First-principles data

* CaSnCd2O4 [Pm]: HSE06 (remark: doubtful: it includes the strain energy of another functional's geometry) energy relative to the ordered Pmm2 structure 40.79 meV atom⁻¹
* orthorhombic InGaPAs [Ima2]: r2SCAN energy relative to the ordered Pmm2 structure 6.701 meV atom⁻¹
* AlGaS2Te [Cc]: LDA (remark: doubtful: it includes the strain energy of another functional's geometry) energy relative to the ordered Pmm2 structure -0.138 meV atom⁻¹
* tetragonal SiSSe [I4̄m2]: MACE-MPA-0+D3(BJ) (machine-learned potential) energy relative to the ordered Pmm2 structure 4.999 meV atom⁻¹
* triclinic GaAlSSe₂ [P1]: vdW-DF-cx (remark: doubtful: it includes the strain energy of another functional's geometry) energy relative to the ordered Pmm2 structure 1.062 meV atom⁻¹
* monoclinic Hg₂Ge₂SeS [P2₁/m]: SCAN+rVV10 (remark: doubtful: it includes the strain energy of another functional's geometry) energy relative to the ordered Pmm2 structure -5.343 meV atom⁻¹
* PbSnTe2 [Pmmm]: r2SCAN energy relative to the ordered Pmm2 structure 1.067 meV atom⁻¹
* orthorhombic ZnHgMg₂SeTe₃ [Amm2]: PBEsol energy relative to the ordered Pmm2 structure -22.96 meV atom⁻¹
* orthorhombic In₂Al₂NPAs₂ [Amm2]: r2SCAN energy relative to the ordered Pmm2 structure -20.31 meV atom⁻¹
* orthorhombic ordered In₀.₂₅Al₀.₇₅As [Amm2]: LDA (remark: doubtful: it includes the strain energy of another functional's geometry) energy relative to the ordered Pmm2 structure 6.809 meV atom⁻¹
* orthorhombic Zn₆SSe₂Te₃ [Aem2]: LDA (remark: doubtful: it includes the strain energy of another functional's geometry) energy relative to the ordered Pmm2 structure -1.115 meV atom⁻¹
* TaNb3N4 [Cm]: PET-OMat-S (machine-learned potential) energy relative to the ordered Pmm2 structure -0.101 meV atom⁻¹
* orthorhombic Hg₂ZnMgSeTe₃ [Aem2]: SCAN0 (remark: doubtful: it includes the strain energy of another functional's geometry) energy relative to the ordered Pmm2 structure -10.38 meV atom⁻¹
* orthorhombic VMo₃S₈ [Cmcm]: HSE12s (remark: doubtful: it includes the strain energy of another functional's geometry) energy relative to the ordered Pmm2 structure 7.422 meV atom⁻¹
* monoclinic ordered TiS₀.₅Se₁.₅ [P2/m]: HSE06 (remark: doubtful: it includes the strain energy of another functional's geometry) energy relative to the ordered Pmm2 structure -6.522 meV atom⁻¹
* orthorhombic HgCdSSe [P222₁]: LDA energy relative to the ordered Pmm2 structure 0.119 meV atom⁻¹